DFT results

Compound	Symmetry	System	Method	Remark	Result	lab value
NiPd<sub>7</sub>B<sub>4</sub>	Cm, #8	-1.6% uniaxial strain along [001]	DFT (r2SCAN)	-	longest Ni–neighbour distance in the first coordination sphere 1.991 angstrom; average lateral strain 0.565 %	-
MnPd<sub>3</sub>Ni<sub>4</sub>	I4/mmm, #139	-	rVV10	-	net magnetization 0.88 Bohr magnetons per atom	-
La<sub>3</sub>Ni<sub>2</sub>N<sub>3</sub>P<sub>2</sub>	I4/mmm, #139	-	vdW-DF2	-	calculated VBM–CBM gap 0.00 eV	-
UBC	Cmcm, #63	+1.6% biaxial strain in the (001) plane	DFT (r2SCAN)	-	longest B–neighbour distance in the first coordination sphere 1.587 angstrom; perpendicular strain ε<sub>⊥</sub> along the (001) normal -1.300 %	-
CrMnPt<sub>6</sub>	P4/mmm, #123	+2% biaxial strain in the (110) plane	DFT-PBEsol	-	density of states within about 0.2 eV of the Fermi energy 1.166 states/eV per atom; electron spin polarization in an energy window around E<sub>F</sub> 49.52 %; highest spin moment of any atom 3.756 Bohr magnetons; mean in-plane stress (negative in compression) 8.432 GPa	-
Mn<sub>3</sub>Cr<sub>5</sub>Fe<sub>3</sub>Si<sub>5</sub>	R3m, #160	-	DFT-PBEsol	doubtful	V/N 11.0 Å³ per atom	-
BaSr<sub>2</sub>CaS<sub>4</sub>	Cmmm, #65	-3% biaxial strain in the (001) plane, other dimensions held	PBE0	-	calculated VBM–CBM gap 3.79 eV	-
chalcopyrite MgGeP<sub>2</sub>	-	-	DFT-PBEsol	-	calculated VBM–CBM gap 1.29 eV	MgGeP2 (sphalerite, F-43m): band gap = 2.0 eV